Q: What does r²SCAN+rVV10 give for the reaction MoCp2H2 → C10H11Mo* + H* (by C-H scission; MoCp2H2 = bis(cyclopentadienyl)dihydridomolybdenum) on bare Ru(0001) (1.01 nm² cell) (remark: this method missed its lab check on barriers; crowded by its periodic images)?
A: The ETS relative to the separated reactants is -3.42 eV.